First-principles data

When Mg1 Mn2 Pd5 (C2/m) is calculated with LDA, the N(E) within ~0.4 eV of EF is 0.472 states/eV per atom and the largest local magnetic moment (spin contribution) is 3.597 μB.